1. triclinic C16H12N8S2 (P-1): r2SCAN+rVV10 nearest-neighbour H–N distance 1.03 angstrom, nearest-neighbour C–H distance 1.08 angstrom, nearest-neighbour C–N distance 1.30 angstrom, nearest-neighbour C–S distance 1.73 angstrom
2. monoclinic Mn4CrO8 (C2/m): r2SCAN+U shifted to the HSE06 gap refractive index for 589 nm light polarised at an angle of 54° to the a-axis 2.26, index of refraction at 589 nm for light polarized 21° from the c-axis 2.72, n (E ∥ b, λ = 589 nm) 2.97
3. tetragonal La2AgAl3Ge4 (P-4m2): DFT (r2SCAN) nearest-neighbour Al–Ge distance 2.48 angstrom, nearest-neighbour Ag–Ge distance 2.67 angstrom, nearest-neighbour La–Ge distance 3.33 angstrom
4. monoclinic Li2Ca3PuO6 (C2/m): DFT (r2SCAN) volume per atom 12.8 Å3/atom
5. Cs2LiGaP2 (Ibam): r2SCAN+rVV10 effective mass of electrons 0.70 mₑ
6. triclinic SrCa2CuF8 (P-1): r2SCAN shifted to the HSE06 gap refractive index at 589 nm in a direction 42° from the b axis 1.43, index of refraction at 589 nm for light polarized 36° from the c-axis 1.46, refractive index for 589 nm light polarised at an angle of 48° to the a-axis 1.47
7. C7H6FNO4 (C2/c): r2SCAN+rVV10 shifted to the HSE06 gap optical absorption edge at 1 μm⁻¹ (direct transitions only) 4.91 eV, calculated blueshift of the absorption onset from the bandgap 0.10 eV, optical absorption edge at 10 μm⁻¹ (direct transitions only) 5.50 eV, absorption coefficient at 589 nm from direct transitions 0.00 per μm, ideal PCE at 0.5 μm absorber thickness (direct transitions only) 0.0 %
8. triclinic K4ZnP2S8 (P-1): r2SCAN+rVV10 me* at 4° from a 0.84 mₑ, effective mass of electrons (16° from the normal to the a–c plane) 1.2 mₑ, conduction-band effective mass at 16° from the normal to the (001) plane 2.7 mₑ